Calculated properties

Q: What does DFT-PBEsol give for Cl_Se in chalcopyrite CuBSe₂ (1 in every 16 substituted)?
A: The ΔE_sub is 0.8 eV.

Task: estimate the r2SCAN+D4 result for Al3P2Sb (Imm2) (remark: doubtful: it includes the strain energy of another functional's geometry).
Answer: E_form -0.5 eV per atom

Q: What does r2SCAN+D3(BJ) give for a sheet of Hf3TiSe8 (P2/m) (2 layers)?
A: The IP is 5.7 eV.

Q: What does DFT-HSE06 give for Vac_O (q = 0) (next to 2 B) in stillwellite-type strontium borophosphate (24 atoms per supercell, pure elements as reference)?
A: The energy of formation is 6.4 eV.

Q: What does DFT-r2SCAN give for MgLa2Y (C2/m)?
A: The length of lattice vector a is 7.627 Å, the unit-cell parameter b is 7.626 Å, the cell length c is 9.841 Å, the density ρ is 4.922 g/cc, the average nearest-neighbor distance is 3.424 Å and the β (conventional cell) is 112.8 °.

Task: estimate the DFT-r2SCAN result for Cu₄Ge (P4/nbm).
Answer: length of lattice vector a 4.962 Å, cell length c 5.425 Å, density ρ 8.125 g/cc, average nearest-neighbor distance 2.407 Å and average distance d_avg from Ge to the 8 nearest atoms 2.472 Å

Q: What does r2SCAN+rVV10 give for Vac_H (q = 0) (site 4 of 4) in H₄MnPO₅F (P1̄) (24 atoms per supercell, pure elements as reference)?
A: The energy of formation is 1.4 eV.

Q: What does DFT-r2SCAN give for Cu substituting for Au in Pd2AuZn (P4/mmm) (1 in 8)?
A: The length of lattice vector a is 2.952 Å, the cell length c is 6.840 Å, the mean distance between the dopant and its 12 nearest neighbours is 2.828 Å and the lattice volume change on a per-atom basis is -1.041 %.

Task: estimate the DFT (LDA) result for a (112̄0)-oriented ordered Mg₀.₂₅Hg₀.₂₅Zn₀.₅S surface (R3m) (slab thickness = 3.9 Å) (remark: doubtful: it includes the strain energy of another functional's geometry).
Answer: specific surface energy 0.5 J/m^2

Task: estimate the DFT-r2SCAN result for Fe_Mn in Ti₂MnIr₂CoAl₂ (P4̄m2) (1 in every 4 substituted) (remark: doubtful).
Answer: ΔE_sub -0.2 eV

Q: What does DFT-PBEsol give for Al2InGa3PAs5 (R3)?
A: The average volume per atom is 23 A^3/atom.

Q: What does DFT-r2SCAN give for a neutral Sr vacancy in SrTcO3 (Imma) (30-atom cell)?
A: The average outward movement of the atoms coordinating the defect site is 0.035 Å and the maximum change in position of a host atom is 0.158 Å.

Q: What does HSE06+D3(BJ) give for an ultrathin sheet of VTe₅ (Cmcm) (1-layer-thick film) (remark: doubtful: it includes the strain energy of another functional's geometry)?
A: The E_form is -0.1 eV per atom.

Task: estimate the optB88-vdW result for Y_Ta in L12 TaRh₃ (1 in every 8 substituted).
Answer: average DOS within approximately ±0.4 eV of the Fermi level 0.657 states/eV per atom

Q: What does DFT-r2SCAN give for TiTa₂W₈ (C2/m)?
A: The length of lattice vector a is 16.27 Å, the unit-cell parameter b is 3.175 Å, the cell length c is 7.155 Å, the density ρ is 17.54 g/cc, the average nearest-neighbor distance is 2.733 Å and the β (conventional cell) is 105.5 °.

Task: estimate the PET-OMat-S+D3(BJ) (machine-learned potential) result for SiTeS (C2) (remark: doubtful: the cell and its end members may not have kept one structure).
Answer: alloy formation enthalpy from the Ibam parent compounds SiS₂ and SiTe₂ 40.27 meV per atom